Simulation summary

Q: What does r2SCAN give for CsBr3 (space group R-3m, No. 166)?
A: The calculated bandgap is 2.43 eV.

Q: What does v2-sregTM give for TaNi (space group Pmma, No. 51)?
A: The calculated bandgap is 0.00 eV.

Q: What does PBEsol give for Rb2NaCoH6 (space group P-3m1, No. 164)?
A: The calculated bandgap is 1.86 eV.

Q: What does CAM-B3LYP give for Pd3ZnO6 (space group Cmmm, No. 65) (uniaxial [010] strain of -1.5%)?
A: The calculated bandgap is 3.99 eV.

Q: What does HSE06 give for WPt3 (space group R-3m, No. 166)?
A: The calculated bandgap is 0.00 eV.

Q: What does HSE06+D3(BJ) give for SnPt2Se6 (space group C2/m, No. 12)?
A: The calculated bandgap is 0.97 eV.

Q: What does mBEEF give for Ir2NiCuAl2 (space group P4mm, No. 99)?
A: The calculated bandgap is 0.00 eV.

Q: What does HSE06 give for Ti3Te4 (space group C2/m, No. 12) (at a pressure of 3 GPa)?
A: The calculated bandgap is 0.00 eV.

Task: estimate the r2SCAN+rVV10 result for Cd5S2Se3 (space group I4/mmm, No. 139) (remark: doubtful: the gap is so narrow that the bands may be crossed or inverted).
Answer: calculated bandgap 0.12 eV

Task: estimate the r2SCAN result for Rb3K2LiP2 (space group R-3m, No. 166).
Answer: calculated bandgap 1.26 eV

Q: What does HSE06 give for ZrRhGa (space group P-62m, No. 189)?
A: The calculated bandgap is 0.00 eV.

Task: estimate the WC result for SrAg2SiTe4 (space group I222, No. 23).
Answer: calculated bandgap 0.00 eV

Q: What does LDA give for FeB-type TiSi (space group Pnma) (+4.5% shear strain between [010] and [001])?
A: The calculated bandgap is 0.00 eV.
When unstrained TiSi (Pnma) is measured, the band gap is 0 eV (metallic, no gap).

Task: estimate the LAK result for Co3CuAl4 (space group P2/m, No. 10) (uniaxial [001] strain of +2.4%).
Answer: calculated bandgap 0.00 eV

Task: estimate the HSE06 result for Ag3Al5 (space group Cm, No. 8) ((001) in-plane biaxial strain of -2%).
Answer: calculated bandgap 0.00 eV

Q: What does PBEsol give for CaZrNb2O8 (space group I-4m2, No. 119)?
A: The calculated bandgap is 3.19 eV.

Task: estimate the vdW-DF-C09 result for Au3Ni5 (space group I-4m2, No. 119) (magnetic ordering: ferromagnetic).
Answer: calculated bandgap 0.00 eV

Q: What does GW (G0W0 from r2SCAN) give for C46H54Si2 (space group P-1)?
A: The calculated bandgap is 2.58 eV.

Q: What does r2SCAN give for Y2NiZn (space group P2_1/m, No. 11) (uniaxial [001] strain of +0.8%)?
A: The calculated bandgap is 0.00 eV.

Q: What does PBEsol+DMFT give for L12 FePt3 (space group Pm-3m, No. 221) (uniaxial [111] strain of +1.6%) (remark: not the ground state)?
A: The calculated bandgap is 0.00 eV.

Q: What does PBEsol give for Y2FeCoGe4 (space group C2, No. 5) (ordered C2 structure)?
A: The calculated bandgap is 0.00 eV.

Task: estimate the DSH result for Ca3P2 (space group P63/mmc).
Answer: calculated bandgap 2.60 eV

Task: estimate the DD-RSH-CAM result for CaInBr3 (space group R3m, No. 160) (using the CaInCl3 cell parameters).
Answer: calculated bandgap 5.20 eV

Q: What does HSE06 give for Zr4Fe2Pt2SbAs3 (space group C2) (-4.5% biaxial strain in the (100) plane, other dimensions held)?
A: The calculated bandgap is 1.68 eV.

Task: estimate the r2SCAN result for In3NiAl3Ge2 (space group P-62m).
Answer: calculated bandgap 0.00 eV

Q: What does PBEsol give for Mg4Pt2Ag (space group R-3m, No. 166) ((0001) in-plane biaxial strain of -2.4%, no out-of-plane cell relaxation)?
A: The calculated bandgap is 0.00 eV.

Q: What does PBE0-1/3 give for Ir8Te5S7 (space group P1, No. 1) ((001) in-plane biaxial strain of -1.2%)?
A: The calculated bandgap is 1.68 eV.

Task: estimate the PBEsol result for In5AlP4Sb2 (space group Pm, No. 6).
Answer: calculated bandgap 0.00 eV

Task: estimate the r2SCAN result for RbKIn2P2O (space group I4mm, No. 107).
Answer: calculated bandgap 0.00 eV

Q: What does HSE06 give for SrPdIn3Ga (space group Cm, No. 8) (uniaxial [010] strain of -1%)?
A: The calculated bandgap is 0.00 eV.

Q: What does HSE06 give for Au (space group Fm-3m) (-1.2% uniaxial strain along [110])?
A: The calculated bandgap is 0.00 eV.
In the lab, unstrained Au (Fm-3m) shows a band gap of 0 eV (a metal, no gap).

Task: estimate the PBEsol result for La4IrRh3Au2 (space group Cm, No. 8) (+2.25% [100] uniaxial strain, lateral dimensions fixed).
Answer: calculated bandgap 0.00 eV